With PBEsol, we obtain for triclinic TiAgF6 [P-1, #2] ((001) biaxial strain, ε = +1%) (remark: without LO-TO splitting) a highest Γ-point phonon frequency of 619 cm-1. With r2SCAN, we obtain for rhombohedral Cs3Rb2CuSb2 [R-3m, #166] (remark: without LO-TO splitting) a highest Γ-point phonon frequency of 231 cm-1.